{"formula": "BiIn₃Te₂(011̄1)", "sg": "P3̄m1", "xc": "r2SCAN+rVV10", "surface energy γ [J/m²]": 0.50}
{"formula": "ScHf₂N₃", "sg": "P3̄m1", "xc": "DFT-r2SCAN", "formation energy from the elements [eV/atom]": -2.06}
{"formula": "Cs2CuSbSe4", "sg": "Fddd", "xc": "DFT-HSE06", "computed minimum direct energy gap [eV]": 1.70, "computed SOC-corrected band gap [eV]": 1.65}
{"formula": "V₂Se", "sg": "P4/nmm", "xc": "r2SCAN+rVV10", "mean imaginary relative permittivity ε″ due to interband transitions in the 800–2500 nm range": 43.0, "volume-normalized absorption cross-section of a small spherical particle in water, averaged over λ = 700–1350 nm [μm² per μm³]": 4.6, "volume-normalized absorption cross-section of a small spherical particle in water, averaged over λ = 400–700 nm [μm² per μm³]": 11.9}
{"formula": "LiTbMgWN₄", "sg": "Pc", "xc": "r2SCAN, of the electrons alone, at long wavelengths", "optical birefringence": 0.099, "real part of the refractive index": 2.258}
{"formula": "TlTiO(AsO₄)", "sg": "Pna2₁", "case": "temperature: 300", "xc": "DFT-r2SCAN", "fractional four-phonon contribution to the inverse lifetime of heat-carrying phonons at room temperature from Boltzmann transport theory at the r2SCAN level [%]": 12.8, "thermal-conductivity-weighted median phonon mean free path at room temperature from r2SCAN BTE calculations [nm]": 1.2}
{"formula": "LaGaSb₂", "sg": "C222₁", "xc": "HSE06+D3", "total magnetic moment per atom [Bohr magnetons per atom]": 0.00}
{"formula": "Ta₄CN", "sg": "P3̄m1", "xc": "DFT-r2SCAN", "average volume per atom [Å^3/atom]": 13.6}
{"formula": "TlYS₂", "sg": "R3̄m", "xc": "DFT-r2SCAN", "density ρ [g/cm3]": 5.66, "signed distance to the hull of all other phases (positive above) [meV/atom]": -35, "E_coh [eV/atom]": 4.76}
{"formula": "SnSiO4", "sg": "Cmcm", "xc": "DFT-r2SCAN", "average volume per atom [Å^3/atom]": 11.8}
{"formula": "Ce2GeN4", "sg": "Fd-3m", "xc": "DFT-r2SCAN", "highest Γ-point phonon frequency without LO–TO splitting [cm-1]": 603, "bulk modulus under hydrostatic pressure [GPa]": 154}
{"formula": "Ba4CoOs2O12", "sg": "R-3m", "xc": "DFT-r2SCAN", "modulus of rigidity (G) [GPa]": 46, "elastic modulus [GPa]": 122}